Simulation summary

Task: estimate the ωB97M-V//ωB97X-D3(BJ) result for the gas-phase dissociation MnMe(CO)4⁺ → MnMe(CO)3⁺ + CO (remark: not checked against measurements; far from the other functionals; a ground state's spin is unsure).
Answer: energy change on dissociation at 0 K 0.05 eV

Task: estimate the ωB97M-V//ωB97X-D3(BJ) result for the gas-phase dissociation MoO2(NMe2)2⁻ → MoO(NMe2)2⁻ + O (remark: not checked against measurements).
Answer: energy change on dissociation at 0 K 6.85 eV

Task: estimate the ωB97M-V//ωB97X-D3(BJ) result for the gas-phase dissociation WCl5(C2H4)⁺ → WCl5 + C2H4⁺ (remark: not checked against measurements; far from the other functionals).
Answer: energy change on dissociation at 0 K 1.99 eV

Task: estimate the ωB97M-V//ωB97X-D3(BJ) result for the gas-phase reaction GeHFCl₂⁻ → GeFCl₂ + H⁻ (remark: not checked against measurements).
Answer: energy change on dissociation at 0 K 3.91 eV

Task: estimate the ωB97M-V//ωB97X-D3(BJ) result for the gas-phase dissociation dmbd⁺ → CH3C(CH2)C(CH2)2⁺ + H (parent molecule: 2,3-dimethyl-1,3-butadiene) (remark: not checked against measurements).
Answer: energy change on dissociation at 0 K 3.18 eV

Q: What does ωB97M-V//ωB97X-D3(BJ) give for the gas-phase dissociation Si(iBu)Cl3⁻ → SiCl3 + iBu⁻ (remark: not checked against measurements)?
A: The energy change on dissociation at 0 K is 4.18 eV.

Q: What does ωB97M-V//ωB97X-D3(BJ) give for the gas-phase dissociation Rh(EtCp)⁺ → Rh⁺ + EtCp (remark: not checked against measurements; an atom's spin-orbit lowering may be too small)?
A: The energy change on dissociation at 0 K is 4.05 eV.

Q: What does ωB97M-V//ωB97X-D3(BJ) give for the gas-phase dissociation CF3CH2CF3⁻ (rearranged) → CF3CH2⁻ + CF3 (parent molecule: 1,1,1,3,3,3-hexafluoropropane) (remark: not checked against measurements; the ion is at best metastable)?
A: The energy change on dissociation at 0 K is 2.20 eV.